DFT results

With r2SCAN+rVV10, we obtain for Cu2AsF (space group Cmcm) a cell volume per atom of 13 Å³ per atom.
With r2SCAN+rVV10, we obtain for Sr2VO4F (space group P21/c) a cell volume per atom of 15 Å³ per atom.
Calculations on CaSn2 (space group P63/mmc) with r2SCAN+rVV10 yield a cell volume per atom of 31 Å³ per atom.
Calculations on Cs2NiO3 (space group Pbcm) with r2SCAN yield a cell volume per atom of 25 Å³ per atom.
With r2SCAN, we obtain for Fe2Ir3 (space group R-3m) a cell volume per atom of 14 Å³ per atom.
Calculations on Ca3Se4 (space group P-3m1) with r2SCAN yield a cell volume per atom of 28 Å³ per atom.
Calculations on Tl3In2O5(OH)5 (space group Pmn21) with r2SCAN+rVV10 yield a cell volume per atom of 11 Å³ per atom.
With r2SCAN, we obtain for Cu3ScO3 (space group P63/mcm) a cell volume per atom of 12 Å³ per atom.
Calculations on V2GaSn (space group P4/mmm) with r2SCAN yield a cell volume per atom of 17 Å³ per atom.
With r2SCAN, we obtain for V3Mn6C (space group I4/mmm) (no spin) a cell volume per atom of 11 Å³ per atom.
With r2SCAN+rVV10, we obtain for TiCoNi2Sb4 (space group P3m1) a cell volume per atom of 19 Å³ per atom.
Calculations on Rb4AgCuAuF11 (space group P42/mmc) with r2SCAN+U yield a cell volume per atom of 18 Å³ per atom.
Calculations on YMoSbO7 (space group P-1) with r2SCAN+rVV10 yield a cell volume per atom of 15 Å³ per atom.
With r2SCAN, we obtain for Mo2O3 (molybdenum(III) oxide) (space group P4/mbm) a cell volume per atom of 13 Å³ per atom.
Calculations on Be2V(PO4)2 (space group P-3) with r2SCAN+U yield a cell volume per atom of 10 Å³ per atom.
With r2SCAN+rVV10, we obtain for In3AsS6 (space group C2) a cell volume per atom of 22 Å³ per atom.
With r2SCAN, we obtain for W3Ni (space group P-1) a cell volume per atom of 15 Å³ per atom.
Calculations on Na2NiH6 (space group Fm-3m) with r2SCANh yield a cell volume per atom of 10 Å³ per atom.
Calculations on ZnAu2SiS4 (space group I-4) with r2SCAN yield a cell volume per atom of 20 Å³ per atom.
Calculations on Ba2CuTaTe5 (space group Pm) with r2SCAN yield a cell volume per atom of 34 Å³ per atom.
Calculations on ScWP2 (space group P3) with r2SCAN+rVV10 yield a cell volume per atom of 17 Å³ per atom.
Calculations on GaTi2SbO8 (space group P21/c) with r2SCANh yield a cell volume per atom of 11 Å³ per atom.
Calculations on HgMn4Te4 (space group I4/mmm) with r2SCAN+rVV10 yield a cell volume per atom of 29 Å³ per atom.
With r2SCAN, we obtain for W7Al (space group P4/mmm) a cell volume per atom of 16 Å³ per atom.
Calculations on Hf2C (space group Fd-3m) with r2SCAN yield a cell volume per atom of 16 Å³ per atom.
With r2SCAN, we obtain for SrHfPtAu2 (space group C2/c) a cell volume per atom of 22 Å³ per atom.
Calculations on Sc2Ge (space group Pmma) with r2SCAN yield a cell volume per atom of 21 Å³ per atom.
Calculations on Sc3N (space group R-3) with r2SCAN yield a cell volume per atom of 18 Å³ per atom.
With r2SCAN+U, we obtain for Co4MnO5 (space group Imm2) a cell volume per atom of 12 Å³ per atom.
With r2SCAN, we obtain for ZrAgIn (space group F-43m) a cell volume per atom of 23 Å³ per atom.
Calculations on Na3Mn2P3 (space group P21) with r2SCAN yield a cell volume per atom of 20 Å³ per atom.
Calculations on TlBiSe2 (space group R-3m) with r2SCAN+rVV10 yield a cell volume per atom of 29 Å³ per atom.